Computed values

1. an O vacancy with added 2 H near the interface of amorphous SiO2 on monolayer MoS2, 1.8 Å into the amorphous SiO2 from interface 1: r2SCAN+rVV10 (remark: one site in one model; includes a wider rearrangement of the stack; not checked against measurements) binding energy (positive if bound) relative to 2 separate atoms of interstitial H 5.1 Å into the amorphous SiO2 (Fermi level at the VBM of monolayer MoS2) 1.48 eV